Crystal, Space group, Case, Method, Remark, Result
orthorhombic ordered CdSe0.75S0.25, Pmn21, "V_Cd, position 2a, x/a = 0, y/b = 0.16, z/c = 0", r2SCAN+rVV10 with HSE06 band edges, further charges may be stable, number of unpaired electrons (q = +2) 0.00; number of unpaired electrons (q = -1) 1; number of unpaired electrons (q = -2) 0.00
zinc-blende GeSi, F-43m, Zn on Ge's site, r2SCAN with HSE06 band edges, further charges may be stable, number of unpaired electrons (q = 0) 0.00; number of unpaired electrons (q = -1) 1; number of unpaired electrons (q = -2) 0.00
La2WO6, Pmn21, interstitial W, r2SCAN with HSE06 band edges, -, number of unpaired electrons (q = 0) 0.00
monoclinic Tc3Se4I, P21/c, O_I, r2SCAN+rVV10 with HSE06 band edges, -, number of unpaired electrons (q = 0) 1; number of unpaired electrons (q = -1) 0.00
tetragonal YOF, P4/nmm, O on F's site, r2SCAN with HSE06 band edges, further charges may be stable, number of unpaired electrons (q = 0) 1; number of unpaired electrons (q = -1) 0.00
SrCaSi, Pnma, Ca vacancy, r2SCAN with HSE06 band edges, further charges may be stable, number of unpaired electrons (q = +3) 1; number of unpaired electrons (q = -2) 0.00
ilmenite-type LiNbO3, -, Nb_Li, r2SCAN with HSE06 band edges, further charges may be stable, number of unpaired electrons (q = +4) 0.00; number of unpaired electrons (q = +3) 1; number of unpaired electrons (q = +2) 2; number of unpaired electrons (q = +1) 3; number of unpaired electrons (q = -2) 0.00; number of unpaired electrons (q = -3) 1
zinc-blende BeS, F-43m, S vacancy, r2SCAN with HSE06 band edges, -, number of unpaired electrons (q = +2) 0.00; number of unpaired electrons (q = +1) 1; number of unpaired electrons (q = 0) 0.00
weberite Ca2Sb2O7, -, "V_Ca, on the 4c site with fractional coordinates (0.25, 0.25, 0.25)", r2SCAN with HSE06 band edges, -, number of unpaired electrons (q = -1) 1; number of unpaired electrons (q = -2) 0.00
kyanite-type Al2GeO5, -, "Sb_Ge, crystallographic site 2i, (x, y, z) = (0.21, 0.7, 0.07)", r2SCAN with HSE06 band edges, -, number of unpaired electrons (q = +1) 0.00; number of unpaired electrons (q = 0) 1; number of unpaired electrons (q = -1) 0.00
cubic ZnSc2O4, Fd-3m, V_Sc, r2SCAN with HSE06 band edges, -, number of unpaired electrons (q = -2) 1; number of unpaired electrons (q = -3) 0.00
karrooite (MgTi2O5), -, V_Ti, r2SCAN with HSE06 band edges, further charges may be stable, number of unpaired electrons (q = -4) 0.00